First-principles data

BiIn$_{11}$W$_{12}$O$_{48}$ (space group Cmmm); r2SCAN+U; formation energy: -2.05 eV/atom
Li4Mn3V3Sb2O16 (space group P1); r2SCAN+U; formation energy: -2.19 eV/atom
alpha-Zr (space group P63/mmc); PBEsol; formation energy: 0.00 eV/atom
ordered Mg$_{0.75}$Zn$_{0.25}$Te (space group Pmn2$_{1}$); r2SCAN; formation energy: -0.93 eV/atom